Computed values

At the DFT (r2SCAN) level, monoclinic Na5Nd4CuB6O18 (space group Cm) shows a η_OER of 0.74 V, a Gibbs free energy change for converting adsorbed OH to adsorbed O of 1.97 eV, a free energy of adsorption ΔG_ads of OH of 0.24 eV and an absolute deviation of the OH* → O* reaction free energy from 1.6 eV of 0.37 eV.

According to learned potential, on a structure that it relaxed and DFT didn't, the hexagonal NbTa2N3(10-11) surface (space group P-62m) has a machine-learning force field (MLFF) adsorption energy ΔE_ads of H at a geometry relaxed only with the MLFF of -1.00 eV, a machine-learning force field (MLFF) adsorption energy ΔE_ads of O at a geometry relaxed only with the MLFF of -2.04 eV and an adsorption energy of CO predicted by a machine-learned interatomic potential on its own optimized structure, with no DFT optimization of -1.41 eV.

According to DFT (r2SCAN), monoclinic Ga7AgGd8O24 (space group P2_1/c) (remark: the magnetic order is undecided) has a maximum local moment m_max of 6.87 Bohr magnetons, a saturation magnetisation μ_0M_s of 0.00 T and an energy change from FM to the most stable non-FM ordering of -2 meV per magnetic atom.

According to a search for surface states (r²SCAN), orthorhombic Al2Ge2O7 (space group Fdd2) has a theoretical energy range of the band gap covered by surface states of 0.44 eV, a theoretical in-gap extent of occupied surface states above the bulk VBM of 0.44 eV and a theoretical extent of unoccupied surface states into the band gap of 0.00 eV.

At the DFT (r2SCAN) level, monoclinic Zr2NiTe4 (space group C2/m) shows a density of 7.04 g/cm^3, an energy relative to competing phases of 104 meV/atom, a cohesive energy Ec of 4.40 eV atom⁻¹ and a density of states at the Fermi level of 0.36 per eV per atom.

According to hybrid DFT (HSE06), monoclinic Na3GeTe3 (space group P2_1/c) has a theoretical Eg (direct) of 2.06 eV and a theoretical energy gap including spin-orbit interaction of 1.99 eV.

According to DFT (r2SCAN), tetragonal Hg2Pd9Sr (space group I4/mmm) has a total magnetic moment per atom of 0.00 μB/atom.

According to DFT (r2SCAN), cubic ThSr4C9 (space group Im-3m) has a formation energy of -0.17 eV atom⁻¹.

At the r²SCAN+rVV10 level, tetragonal HgAgTh4 (space group I422) shows a shear modulus of 26 GPa and a tensile modulus of 69 GPa.

According to DFT (r2SCAN), cubic Ca6GeO8 (space group Fm-3m) has a V/N of 13.8 Å³ per atom.

At the DFT (r2SCAN) level, orthorhombic Al25Cu6Co21Ge2 (space group Cmmm) shows a shear modulus of 102 GPa and a tensile modulus of 255 GPa.

According to r²SCAN+rVV10, tetragonal BeHgSe2 (space group I-42d) has a total magnetic moment per atom of 0.00 μB/atom.